{"compound": "FeCr2S4", "space_group": "C2/m", "system": "(001) surface, 10.2 Å film", "method": "GGA-PBEsol", "mean density of states in a window of roughly ±0.2 eV centred on EF [states/eV per atom]": 0.673, "spin polarization around the Fermi energy [%]": 31.36, "highest spin magnetic moment among all atomic sites [μB]": 2.552}
{"compound": "RhPd (11-20)", "space_group": "P3m1, trigonal", "system": "film thickness 8.1 Å", "method": "HSE", "mean density of states in a window of roughly ±0.2 eV centred on EF [states/eV per atom]": 0.869}
{"compound": "ScZrRuIr (1 1 0)", "space_group": "F-43m, cubic", "system": "film thickness 6.8 Å", "method": "GGA-PBEsol", "theoretical band-gap energy [eV]": 0.00}
{"compound": "Zr5Ta3C4", "space_group": "Cm, monoclinic", "method": "r²SCAN", "density [g cm⁻³]": 9.124, "average distance from each atom to its closest neighbor [Å]": 2.196, "cell length a [Å]": 11.24, "b-axis lattice constant [Å]": 6.525, "unit-cell edge length c [Å]": 5.451, "lattice parameter β (conventional cell) [degrees]": 107.6}
{"compound": "La2AuZn4Al3", "space_group": "P-4m2, tetragonal", "system": "neutral La-on-Al antisite defect (LaAl) (4-fold site), 30-atom simulation cell", "method": "r2SCAN+SOC", "mean density of states in a window of roughly ±0.4 eV centred on EF [states/eV per atom]": 0.401}
{"compound": "Cs4Au2AsSb", "space_group": "Amm2, orthorhombic", "system": "neutral Au-on-Sb antisite defect (AuSb), vs. pure elements, 32 atoms/cell", "method": "r2SCAN+SOC", "remark": "doubtful: it includes the strain energy of another functional's geometry", "E_form [eV]": 2.01}
{"compound": "Sc2SnO2", "space_group": "I4/mmm", "method": "rVV10", "bulk modulus [GPa]": 72}
{"compound": "SrSnS3 (11-20)", "space_group": "R-3, rhombohedral", "system": "film thickness 13.6 Å", "method": "HSEsol", "ionisation energy [eV]": 6.49}